We ran transition-state theory on rev-vdW-DF2//r2SCAN+rVV10 on the etch step (*CH2)(*O)2SiF + H2O(g) → (*CH2)(*O)SiF(OH) + *OH (H2O breaking the Si-O back bond; CH2 in place of one of the site's O neighbours) on hydroxylated α-cristobalite SiO2(101) (4.9 OH/nm², single silanols) (1.63 nm² slab model) (remark: r2SCAN+rVV10 missed its lab check on barriers; a higher saddle may lie on the way) and found that its log10 of the rate of crossing the barrier in s⁻¹ (from the gas at 1 Torr, per free site, 25 °C) is -15.9, its log10 of the rate of crossing the barrier in s⁻¹ (from the gas at 1 Torr, per free site, 250 °C) is -8.5, its log10 of the rate of crossing the barrier in s⁻¹ (from the gas at 1 Torr, per free site, 600 °C) is -4.4, its log10 of the rate constant of crossing the barrier in s⁻¹ (from the adsorbed state, 25 °C) is -15.0, its log10 of the rate constant of crossing the barrier in s⁻¹ (from the adsorbed state, 250 °C) is -3.7 and its log10 of the rate constant of crossing the barrier in s⁻¹ (from the adsorbed state, 600 °C) is 2.3. When the etch step (*Si)2(*SiF)Si• + COF2(g) → (*Si)2(*SiF)SiF + COF(g) (the dangling bond taking F from COF2) on Si(100)-(2×1):F with one F on each dimer atom (A = 1.18 nm² per surface cell) is calculated with transition-state theory on rev-vdW-DF2//r2SCAN+rVV10 (remark: r2SCAN+rVV10 missed its lab check on barriers; its electronic state is in doubt; semilocal DFT tends to lower or remove radicals' barriers), the log10 of the rate of crossing the barrier in s⁻¹ (from the gas at 1 Torr, per free site, 25 °C) is -9.6, the log10 of the rate of crossing the barrier in s⁻¹ (from the gas at 1 Torr, per free site, 250 °C) is -4.4, the log10 of the rate of crossing the barrier in s⁻¹ (from the gas at 1 Torr, per free site, 600 °C) is -1.4, the log10 of the rate constant of crossing the barrier in s⁻¹ (from the adsorbed state, 25 °C) is -3.8, the log10 of the rate constant of crossing the barrier in s⁻¹ (from the adsorbed state, 250 °C) is 3.3 and the log10 of the rate constant of crossing the barrier in s⁻¹ (from the adsorbed state, 600 °C) is 7.2.